DFT results

| crystal | symmetry | case | method | result |
|---|---|---|---|---|
| monoclinic Ge4Se2Sn3Te5 | Cm, monoclinic | - | HSE06 | calculated widest band gap in the vicinity of the Fermi level 0.324 eV; calculated HOMO-LUMO gap 0.324 eV |
| tetragonal AuIn2Sc3 | P4/mmm, tetragonal | In-site Ga, 1-in-8 replacement | r²SCAN | cell parameter a 3.364 Å; c lattice constant 11.19 Å; average bond length at the dopant site (14 nearest neighbors) 3.230 Å; volumetric strain based on volume per atom -1.383 % |
| cubic LaO6OsRb2 | Fm-3m, cubic | La-site Ba, 1-in-4 replacement | r2SCAN+SOC | substitution energy 2.95 eV |
| Au2Ag8In | C2/m | (110) surface, 7.9 Å film | r²SCAN | E_surf 1.03 J/m² |